Task: estimate the HSE06 result for the Re_Ta defect in body-centered cubic Ta (1 in every 32 substituted).
Answer: D(E) averaged from about 0.4 eV below to about 0.4 eV above EF 1.010 states/eV per atom

Q: What does MS0 give for ScZr9In2 (space group P4/mmm)?
A: The D(E) averaged from about 0.4 eV below to about 0.4 eV above EF is 1.068 states/eV per atom.

Q: What does HSE06 give for Pt2GaSi (space group P21/m, no. 11)?
A: The D(E) averaged from about 0.4 eV below to about 0.4 eV above EF is 0.177 states/eV per atom.

Q: What does vdW-DF-cx give for the Pt_Ni defect (next to 2 In, 6 Ni and 3 Sb) in Ni6In2SnSb (space group P-6m2, no. 187) (1 in every 24 substituted)?
A: The D(E) averaged from about 0.4 eV below to about 0.4 eV above EF is 0.622 states/eV per atom.

Task: estimate the PBEsol result for the v_Au^× defect (next to 4 Al, 6 Au, 3 Mg and 1 Sc) in MgScAu4Al2 (space group R-3m, no. 166) (32 atoms per supercell).
Answer: D(E) averaged from about 0.4 eV below to about 0.4 eV above EF 0.404 states/eV per atom

Q: What does optPBE-vdW give for the Te_P defect (site 2 of 3) in La2Pd3AuP4 (space group C222, no. 21) (1 in every 12 substituted)?
A: The D(E) averaged from about 0.4 eV below to about 0.4 eV above EF is 0.391 states/eV per atom.

Task: estimate the r2SCAN result for Ni substituting for Al in YPt2Al3 (space group P6/mmm) (1 in 18).
Answer: D(E) averaged from about 0.4 eV below to about 0.4 eV above EF 0.406 states/eV per atom

Q: What does PBEsol give for Mo substituting for Ti in Ti2TaMn (space group P4/mmm) (1 in 16)?
A: The D(E) averaged from about 0.4 eV below to about 0.4 eV above EF is 1.041 states/eV per atom.